Calculated properties

1T-VSe2 / r2SCAN (remark: the magnetic order is undecided) / magnetic moment 0.36 μ_B/atom